Q: What does r²SCAN give for K<sub>2</sub>CoO<sub>3</sub> (Cmcm)?
A: The E<sub>f</sub> is -1.5 eV per atom.

Task: estimate the r²SCAN result for Ba<sub>5</sub>Ta<sub>4</sub>O<sub>14</sub> (Cmmm).
Answer: E<sub>f</sub> -3.2 eV per atom